Simulation summary

crystal  symmetry  theory  formation energy per atom [eV/atom]
cubic SnAu₂La  No. 225  MACE-MPA-0 (machine-learned potential)  -0.73